At the rev-vdW-DF2 level, Ru in place of one Al atom 2.2 Å below the Al/Ir-terminated IrAl(110) surface (remark: this method missed its lab check on pure metals) shows a substitution energy E_sub (Ru on the Al site, elemental solid reference states) of 3.69 eV and a segregation energy E_seg with respect to the same type of site at a depth of 4.4 Å (negative if this site is favoured) of -0.39 eV. According to rev-vdW-DF2, Ti in place of one Si atom 0.3 Å below the Ni/Si-terminated NiSi(111) surface (axes b < a < c, Ti relaxes off the site) (remark: this method missed its lab check on pure metals) has a substitution energy E_sub (Ti on the Si site, elemental solid reference states) of 0.08 eV and a segregation energy E_seg with respect to the same type of site at a depth of 4.9 Å (negative if this site is favoured) of -0.46 eV. According to RPBE on rescaled rev-vdW-DF2 geometries, W_Si in PtSi(011) (Si-terminated, top-plane site) (indexed with b < a < c, W off-site after relaxation) (remark: the same calculation in rev-vdW-DF2 missed its lab check on pure metals) has a substitution energy E_sub (W on the Si site, elemental solid reference states) of 3.11 eV and a segregation energy E_seg with respect to the same type of site at a depth of 5.1 Å (negative if this site is favoured) of -0.36 eV. At the rev-vdW-DF2 level, a single oxygen solute atom on a substitutional site 4.1 Å below the (111) surface of copper (O shifts off the site during geometry optimization) (remark: this method missed its lab check on pure metals) shows a substitution energy ΔE_sub (O reservoir: H₂O gas minus H₂, Cu reservoir: solid Cu) of 2.54 eV. According to rev-vdW-DF2, a single tantalum solute atom on a substitutional site 4.5 Å below the (111) surface of palladium (remark: this method missed its lab check on pure metals) has a substitution energy E_sub (Ta on the Pd site, elemental solid reference states) of -3.16 eV. At the BEEF-vdW on rescaled rev-vdW-DF2 geometries level, the C54-TiSi₂(111) slab with one Mo atom substituted at the Ti site 4.7 Å below its Si-terminated surface (indexed with a < b < c) (remark: the same calculation in rev-vdW-DF2 missed its lab check on pure metals; the clean surface is partly reconstructed) shows a substitution energy E_sub (Mo on the Ti site, elemental solid reference states) of 0.30 eV. At the r²SCAN+rVV10 on rescaled rev-vdW-DF2 geometries level, W in place of one Co atom 4.3 Å below the Co/Si-terminated CoSi(100) surface (remark: the same calculation in rev-vdW-DF2 missed its lab check on pure metals; the slab may have a lower magnetic state; the clean slab may be magnetic) shows a W-on-Co substitutional formation energy E_form with chemical potentials from the elemental solids (Co ferromagnetic) of 2.55 eV. At the BEEF-vdW on rescaled rev-vdW-DF2 geometries level, Ni in place of one Mo atom 1.1 Å below the Si-terminated tetragonal MoSi2(112) surface (remark: the same calculation in rev-vdW-DF2 missed its lab check on pure metals; metastable, as a structure with a displaced host atom lies lower) shows an E_sub (Ni replacing Mo, vs. solid Mo and FM solid Ni) of 1.10 eV and a segregation energy E_seg with respect to the same type of site at a depth of 5.0 Å (negative if this site is favoured) of -0.77 eV. According to BEEF-vdW on rescaled rev-vdW-DF2 geometries, one Br atom filling a single Ti vacancy 4.0 Å beneath the Al-terminated (110) facet of Al₃Ti (Br shifts off the site during geometry optimization) (remark: the same calculation in rev-vdW-DF2 missed its lab check on pure metals; a host atom moved far off its site) has a ΔE for host + HBr(g) → host with Br replacing one Ti + ½ H₂(g) + Ti(s) of 3.42 eV. At the r²SCAN+rVV10 on rescaled rev-vdW-DF2 geometries level, a single nitrogen solute atom on a substitutional site 2.3 Å below the (111) surface of platinum (N shifts off the site during geometry optimization) (remark: the same calculation in rev-vdW-DF2 missed its lab check on pure metals; metastable, as the impurity lies over 1 eV lower away from the site) shows a substitutional impurity formation energy (μ_N set by gaseous NH₃ minus 3/2 H₂, μ_Pt by bulk solid Pt) of 3.18 eV and a segregation energy E_seg with respect to the same type of site at a depth of 4.6 Å (negative if this site is favoured) of -0.16 eV. At the PBEsol on r²SCAN geometries level, Au on Ti's site in amorphous Ti42Si8N50 (mean over sites) (remark: not checked against measurements; a learned potential made the glass) shows a substitutional formation energy referenced to bulk Au and bulk Ti of 3.87 eV. At the BEEF-vdW on rescaled rev-vdW-DF2 geometries level, Ge-substituted RuAl(100) (Al-terminated, one Al → Ge, site depth 2.8 Å) (remark: the same calculation in rev-vdW-DF2 missed its lab check on pure metals) shows a substitution energy E_sub (Ge on the Al site, elemental solid reference states) of 0.74 eV and a segregation energy E_seg with respect to the same type of site at a depth of 5.8 Å (negative if this site is favoured) of 0.16 eV.